Simulation summary

r²SCAN+SOC gives holes in Cd4SeS3 in Pmn21 a highest power factor over relaxation time (with a coefficient of at least 100 microvolt per K, 300 K) of 8.1 ×10¹⁰ W/(m K² s).
r2SCAN predicts that SnO in P212121 has a static dielectric constant of 12.8. Measurements on SnO (tP4, P4/nmm) find a static permittivity of 9.72.
HSE06+SOC predicts that conduction electrons in orthorhombic TiPb2O4 in Pnma has a Seebeck coefficient at 300 K (doping 1e+18 per cm³) of -558 μV/K, a Seebeck coefficient at 300 K (doping 1e+19 per cm³) of -361 μV/K, a Seebeck coefficient at 300 K (doping 1e+20 per cm³) of -177 μV/K and a Seebeck coefficient at 300 K (doping 1e+21 per cm³) of -51 μV/K.
r2SCAN predicts that Sr(OH)Br in C2/m (remark: without LO-TO splitting) has a highest zone-center phonon frequency of 3790 cm⁻¹.
r²SCAN+U predicts that orthorhombic YMnO3 in Pnma (at 600 K) has a lattice thermal conductivity of 3.2 W/(m K), an isotopically pure lattice thermal conductivity of 3.2 W/(m K), a lattice thermal conductivity in 100 nm grains of 2.8 W/(m K), a lattice thermal diffusivity of 0.94 mm²/s, an isochoric heat capacity of 3.41 MJ/(m³ K) and a heat capacity weighted anharmonic linewidth percent of frequency of 4.1.
r²SCAN+rVV10 predicts that monoclinic Sc2Tl2TeS6 in C2/m (absolute temperature 300 K) has a frequency below which heat is carried in 100 nm grains (50%) of 79 cm-1 and a frequency below which heat is carried in 100 nm grains (90%) of 273 cm-1.
r²SCAN+rVV10 gives tetragonal C10H6Cl6N2Zn in P-4b2 a vibrational free energy (50 K) of 158 meV/atom, a vibrational free energy (100 K) of 156 meV/atom, a vibrational free energy (200 K) of 147 meV/atom, a vibrational free energy (298 K) of 134 meV/atom, a vibrational free energy (600 K) of 67 meV/atom and a vibrational free energy (1000 K) of -65 meV/atom.
r2SCAN predicts that monoclinic B4C (boron carbide) in Cm (remark: signs depend on the cell's orientation) has an electrons' part of the Pockels coefficient (r11) of 0.14 pm/V, an electrons' part of the Pockels coefficient (r42) of 0.02 pm/V, an electrons' part of the Pockels coefficient (r23) of 0.02 pm/V, an electrons' part of the Pockels coefficient (r13) of 0.02 pm/V, an electrons' part of the Pockels coefficient (r33) of 0.23 pm/V and an electrons' part of the Pockels coefficient (r62) of -0.02 pm/V.